Calculated properties

Sr2NiPdS4 (C2/m); HSE; calculated smallest direct gap: 1.731 eV
C26H20N2O4S4 (C2/c); r2SCAN+D3(BJ); calculated smallest direct gap: 1.402 eV
ordered SrSe0.25Te0.75 (Cmmm), -1.2% uniaxial strain along [100]; BLYP+D3; calculated smallest direct gap: 2.165 eV
NaRhS2 (R3m); HSE; calculated smallest direct gap: 2.179 eV; direction-averaged hole mass m_h (harmonic mean): 1.537 mₑ